We ran r²SCAN+SOC on holes in Ag2BeSnTe4 [I-42m] (remark: The undoped crystal's own electrons and holes change the coefficient by 10 μV/K or more up to 10²⁰ per cm³ at 300 K, up to 10²⁰ at 600 K and up to 10²¹ at 900 K, and the second set's often at heavier doping and lower temperature too. Those values, of which some even have their sign reversed, hang on the overlap, and on giving electrons and holes the same relaxation time. r2SCAN can close a real gap) and found that its peak thermoelectric power factor per relaxation time at 300 K is 8.8 ×10¹⁰ W/(m K² s), its peak thermoelectric power factor per relaxation time at 600 K is 26 ×10¹⁰ W/(m K² s) and its peak thermoelectric power factor per relaxation time at 900 K is 41 ×10¹⁰ W/(m K² s). When trigonal BaMg2FeH8 [P-3m1, trigonal] is calculated with r2SCAN meta-GGA, the electronic contribution to the dielectric constant is 4.20, the ionic dielectric constant is 7.76, the real part of the refractive index is 2.05, the Δn is 0.028, the R (below Eg) is 0.118 and the electronic part of the polarisability (αel) is 15.1 Å³ per formula unit.